Task: estimate the RPBE on rescaled r2SCAN geometries result for an interstitial phosphorus atom in titanium trialuminide [I4/mmm, #139] (PH₃ and H₂ partial pressures of 1 bar each, compound formation neglected) (remark: not checked against measurements).
Answer: log10 of the phosphorus solubility (atoms per host atom) at 100 °C -20.8, log10 of the phosphorus solubility (atoms per host atom) at 400 °C -11.3 and log10 of the phosphorus solubility (atoms per host atom) at 800 °C -6.8

Task: estimate the RPBE on rescaled r2SCAN geometries result for P bound to a monovacancy in aluminium [Fm3̄m, #225] (vacancies in thermal equilibrium, P2 partial pressure of 1 bar, neglecting compound formation) (remark: not checked against measurements).
Answer: log10 of the phosphorus solubility (atoms per host atom) at 100 °C -2.5, log10 of the phosphorus solubility (atoms per host atom) at 400 °C -2.7 and log10 of the phosphorus solubility (atoms per host atom) at 800 °C -2.6

Q: What does PBEsol on rescaled r2SCAN geometries give for an interstitial phosphorus atom in gold dialuminide [Fm3̄m, #225] (P_Au plus the kicked-out Au atom, p_PH₃ = p_H₂ = 1 bar, competing compounds not considered) (remark: not checked against measurements; the lowest interstitial has a host atom off its site, which may take a high barrier to reach; in the undisturbed crystal it would dissolve less, bind to vacancies more strongly and perhaps move faster)?
A: The log10 of the phosphorus solubility (atoms per host atom) at 100 °C is -17.6, the log10 of the phosphorus solubility (atoms per host atom) at 400 °C is -9.0 and the log10 of the phosphorus solubility (atoms per host atom) at 800 °C is -4.9.